{"formula": "aqueous-phase Si–N bond cleavage by H2O in the silicon nitride model cluster Si(OH)₃-NHSiF₃", "case": "3 further explicit waters, in pure water, associative path", "xc": "PBE0-D3(BJ)/SMD//B3LYP-D4", "remark": "this method missed its lab check; the change with temperature is unreliable; ωB97M-V's Si-N barriers are far below those from measured etch rates", "lg(k/s⁻¹) per bond from Eyring theory in pure H2O at 80 °C": -0.6, "lg(k/s⁻¹) per bond from Eyring theory in pure H2O at 160 °C": 0.0}
{"formula": "fluorine-doped silicate glass (SiOF) with 7 at% F (Si₃₆F₈O₆₈ supercell)", "case": "reaction Si-O + HCl → Si-Cl + H-O of one molecule with one Si-O bond, at one 1.63 Å bond picked for a low transition state, with the attacked Si bonded to 4 O, and the leaving O to 2 Si at an angle of 132° to the bond", "xc": "PBE0-D3(BJ) on r2SCAN+rVV10 geometries", "remark": "the same calculation in r2SCAN+rVV10 missed its lab check on reaction energies; the glass is a bond-switching model", "reaction energy relative to the gas-phase molecule and the pristine glass (negative = exothermic) [eV]": 0.76}